First-principles data

r2SCAN+U gives Gd₃CuO₆ [P-1] a compression modulus of 137 GPa.
HSE06 gives ZnIn₂SnP₄ [I-4] a computed E_g^dir of 1.46 eV and a computed band gap with SOC of 1.42 eV.
r2SCAN+U gives CaCoSi2O6 [C2/c] a shear modulus of 64 GPa and a modulus of elasticity of 163 GPa.
r2SCAN predicts that a (110) slab of TaCo₄Be₃ [P4/mmm] (no spin) has a γ_surf of 3.10 J/m².